Calculated properties

intermetallic Ta7VAu4 (No. 107)
functional: PET-OMat-S (machine-learned potential)
lowest optical phonon frequency at Γ (imaginary shown as negative): 51.09 1/cm

palladium lead fluoride (PdPbF6) (No. 166)
functional: r2SCAN
lowest optical phonon frequency at Γ (imaginary shown as negative): -68.98 1/cm

scandium tin oxide (Sc2Sn2O7) (No. 227)
functional: rigid-ion Morse (force field)
lowest optical phonon frequency at Γ (imaginary shown as negative): -134.0 1/cm

intermetallic Lu5Cu4Al (No. 123)
functional: PET-OMat-S (machine-learned potential)
lowest optical phonon frequency at Γ (imaginary shown as negative): 39.15 1/cm

lithium iridium tin oxide (LiIrSn2O6) (No. 146)
functional: PBEsol
lowest optical phonon frequency at Γ (imaginary shown as negative): 143.5 1/cm

strontium bismuth tantalum oxide (Sr2BiTaO6) (No. 225)
functional: SevenNet-l3i5 (machine-learned potential)
lowest optical phonon frequency at Γ (imaginary shown as negative): -201.0 1/cm

intermetallic CaMg6Lu (No. 187)
functional: BEEF-vdW
lowest optical phonon frequency at Γ (imaginary shown as negative): 55.37 1/cm

ordered Sn0.25Ge0.75Te (No. 47)
functional: PET-OMAD-S (machine-learned potential)
lowest optical phonon frequency at Γ (imaginary shown as negative): -67.86 1/cm